First-principles data

Q: What does hybrid DFT (HSE06) give for Tl4AsP3S8Se8 (C2, No. 5) (remark: doubtful)?
A: The effective mass of electrons is 0.29 mₑ.

Q: What does DFT (r2SCAN) give for CsSr2BiO5 (Immm, No. 71)?
A: The effective mass of electrons is 0.57 mₑ.

Task: estimate the hybrid DFT (HSE06) result for NaYIn2Cl6 (R3, No. 146) (remark: doubtful).
Answer: effective mass of electrons 0.69 mₑ

Q: What does hybrid DFT (HSE06) give for K2InAsI6 (R3, No. 146)?
A: The effective mass of electrons is 0.21 mₑ.